First-principles data

Task: estimate the r2SCAN+D3(BJ) result for Al2Se5 [Cc, monoclinic].
Answer: average volume per atom 25 A^3/atom

Q: What does r2SCAN+rVV10 give for a sheet of Mg2NiBr6 [C2/m] (1 layer)?
A: The formation energy from the elements is -1.5 eV atom⁻¹.